Calculated properties

(010)-oriented Sr2ZnNAs surface (P21/m, no. 11), 8.0 Å thick film
functional: HSE06
E_vac − E_VBM: 3.82 eV

(110)-oriented Sc2RuNi surface (P4/mmm, no. 123), 9.0 Å thick film
functional: HSE06
remark: doubtful: it includes the strain energy of another functional's geometry
γ_surf: 1.96 J m⁻²

Ga2AlAs3 (I-4m2, no. 119), neutral As_{Ga} center, 30-atom simulation cell
functional: PBE0@PBE
calculated largest energy gap near the Fermi level: 1.438 eV
calculated electronic gap between occupied and empty levels: 1.438 eV

ZrNbNiP (P21/m)
functional: PET-OMat-S (machine-learned potential)
V/N: 15.6 Å³/atom

(100)-oriented MgB2S4 surface (I4/m, no. 87), 13.5 Å thick film
functional: r2SCAN+D3(BJ)-ATM
calculated minimum vertical band gap: 2.543 eV

(101)-oriented CaFe2Si2 surface (I4/mmm, no. 139), 10.8 Å thick film
functional: HSE06
E_vac − E_F: 4.51 eV

In3Ga4P7 (R3m, no. 160)
functional: r²SCAN
lattice constant a: 3.989 Å
unit-cell parameter c: 68.77 Å

(010)-oriented MgCdSSe surface (Cm, no. 8), 4.2 Å thick film
functional: HISS
E_vac − E_VBM: 7.20 eV

VSn3SSe7 (Cm, no. 8), 2D slab, 2-layer slab
functional: r2SCAN+D3(BJ)
near-Fermi-level density of states (DOS, window half-width ≈ 0.2 eV): 0.191 states/eV per atom
near-E_F spin polarization: 49.65 %
largest single-site spin moment (m_max): 1.248 μB

orthorhombic Bi2SiO5 (Cmc21, no. 36), Ge_{Bi} center, on 1 of 8 sublattice sites
functional: PBEsol
total magnetic moment per cell: 1 μB
largest single-site spin moment (m_max): 0.179 μB

CsRbCd2SbAs (Imm2, no. 44)
functional: r²SCAN
incompressibility: 20 GPa

MgNbCo2 (Fm-3m), (110) surface, 8.4 Å film
functional: HISS
near-Fermi-level density of states (DOS, window half-width ≈ 0.2 eV): 0.386 states/eV per atom
near-E_F spin polarization: 14.36 %
largest single-site spin moment (m_max): 1.750 μB

SrAuAs (P63/mmc, no. 194), Se_{As} center, on 1 of 8 sublattice sites
functional: r2SCAN+rVV10
calculated electronic gap between occupied and empty levels: 0.000 eV

CsRbH2Br4 (I422, no. 97)
functional: PBEsol
remark: doubtful
harmonic mean of the directional hole effective masses: 1.074 m0

BaAgSeF (P4/nmm)
functional: PBEsol
formation energy: -2.07 eV/atom

HfTi6Sn4 (R-3m, no. 166)
functional: PET-OMat-S (machine-learned potential)
wavenumber of the lowest-lying optical phonon at the Brillouin zone centre (negative if imaginary): 57.00 cm-1

Ba2CuGa3Ge4 (P-4m2, no. 115), neutral Ge_{Ga} center (5-fold site), 30-atom simulation cell
functional: HSE06
near-Fermi-level density of states (DOS, window half-width ≈ 0.4 eV): 0.262 states/eV per atom

(100)-oriented Sn3Ge5C2 surface (Imm2, no. 44), 7.7 Å thick film
functional: r²SCAN
mean distance to the closest neighbouring atom: 2.278 Å
z_max − z_min of the slab's atomic positions: 7.202 Å
minimum distance between any two atoms: 1.933 Å

Fe2CoPt7Ni4 (P4mm)
functional: PBEsol+DMFT
largest lasting magnetic moment of any d shell in the paramagnetic regime: 2.582 μB
largest equal-time local magnetic moment of any d shell: 2.824 μB

Cd6S5O (R3, no. 146)
functional: optB88-vdW
electron band mass: 0.09 m0

CuTa2O6 (Immm, no. 71)
functional: PBEsol+SOC
remark: doubtful: the moment doesn't fit the electron count, so bands are partly filled on this k-mesh
largest single-site spin moment (m_max): 0.560 μB
largest orbital moment magnitude on any atom: 0.107 μB

(100)-oriented LaRh2Si2N surface (I4/mmm, no. 139), 8.0 Å thick film
functional: SOGGA
remark: doubtful: it includes the strain energy of another functional's geometry
γ_surf: 2.01 J m⁻²

Ti2Pd3Au4 (C2/m, no. 12)
functional: PET-MAD-S 1.6 (machine-learned potential)
V/N: 16.0 Å³/atom

(110)-oriented MgHf4N5 surface (I4/m, no. 87), 10.0 Å thick film
functional: v2-sregTM
near-Fermi-level density of states (DOS, window half-width ≈ 0.2 eV): 0.374 states/eV per atom

In4AlGa7P6As6 (P1, no. 1)
functional: PET-OMAD-S+D3(BJ) (machine-learned potential)
longitudinal wave speed c_L in a polycrystal: 4.851 km s⁻¹
v_t (polycrystal): 2.615 km s⁻¹
θ_D^el: 308.2 K

(100)-oriented BaMnP surface (P4/nmm, no. 129), 3.8 Å thick film
functional: r²SCAN
magnetic moment per atom: 0.83 μB/atom

Hf3Zr3GaSb2 (P-62m), (10-10) surface, 6.5 Å film
functional: r²SCAN
E_vac − E_F: 3.80 eV

Sc2TiO5 (Cmc21), Mn substituting for Sc (site 1 of 2), 1 in 12
functional: r²SCAN
substitutional energy: 4.78 eV

Ir2Cu3 (R-3m)
functional: SOGGA
near-Fermi-level density of states (DOS, window half-width ≈ 0.2 eV): 0.650 states/eV per atom

cubic perovskite SrSiO3, Zn_{Si} center, on 1 of 8 sublattice sites
functional: HSE06
remark: doubtful: the moment doesn't fit the electron count, so bands are partly filled on this k-mesh
calculated largest energy gap near the Fermi level: 5.045 eV
calculated electronic gap between occupied and empty levels: 0.000 eV
total magnetic moment per cell: 0.500 μB
largest single-site spin moment (m_max): 0.064 μB

(11-20)-oriented YSeF surface (P63/mmc, no. 194), 9.9 Å thick film
functional: HISS
calculated minimum vertical band gap: 3.561 eV

Zr3TaC2N2 (R-3m, no. 166)
functional: r²SCAN
formation energy: -1.47 eV/atom